Computed values

DFT (r2SCAN) gives MgHfIr2 (Fm-3m) a shortest Hf–Ir distance of 2.75 Å and a shortest Mg–Ir distance of 2.75 Å. r2SCAN+U predicts that CrVWO6 (P-31c, No. 163) has a theoretical density of 6.74 g cm⁻³. DFT (r2SCAN) gives Ag2AuZn2 (C2/m) (remark: elastically unstable) a stiffness matrix element C44 of 46.3 GPa, a stiffness matrix element C55 of 39.3 GPa, a stiffness matrix element C66 of 3.5 GPa, a stiffness matrix element C15 of 6.6 GPa, a stiffness matrix element C25 of 15.8 GPa and a stiffness matrix element C35 of -16.9 GPa. DFT (r2SCAN) predicts that RhZn2In (I4/mmm) has a Vzz at the In nucleus of 14.6 ×10²¹ V/m², an EFG asymmetry parameter η at the In site of 0.00, an In quadrupolar coupling constant CQ (absolute value) of 272 MHz and a highest pure quadrupole resonance frequency of indium of 45.3 MHz.